First-principles data

We ran PBEsol on Pd₂SiGe in Pmc2₁ and found that its crystallographic density Dx is 8.557 g/cm3, its ⟨dNN⟩ is 2.457 Å, its unit cell dimension a is 3.480 Å, its cell length b is 6.165 Å, its unit cell dimension c is 5.672 Å and its average bond length from Ge to its 8 closest atoms is 2.619 Å. We ran rSCAN on a 2D form of CrSiS₃ (remark: not the ground state) and found that its largest local spin magnetic moment μ_spin is 3.054 μ_B. When a (0 1 0)-oriented NbIrGe surface in Pnma (7.8 Å thick film) is calculated with PBE, the work function φ is 4.58 eV. When a thin film exposing the (100) face of InGaO₃ (ca. 13 Å thick, in the ordered crystal's own setting) is calculated with PBE, the CBM depth below vacuum is 4.79 eV. We ran PBEsol on SrCa3Pb12 in Im-3m (remark: doubtful: it includes the strain energy of another functional's geometry) and found that its ΔH_mix relative to SrPb₃ (Pm3̄m) and CaPb₃ (Pm3̄m) is 0.122 meV atom⁻¹. When a (112̄0)-oriented Ga₂PAs surface in P3m1 (3.9 Å thick film) is calculated with PBEsol, the IP is 5.66 eV. We ran PBEsol on a (0 1 0)-oriented WMo₂ surface in Fmmm (8.9 Å thick film) and found that its density of states within about 0.2 eV of the Fermi energy is 0.920 states/eV per atom. When a neutral Ge vacancy (V_Ge) (site 1 of 3) in Ge₃Si₁₁ in Cm (Ge-rich limit, 56-atom supercell) is calculated with PW91 (remark: doubtful: it includes the strain energy of another functional's geometry), the formation energy E_f is 3.08 eV.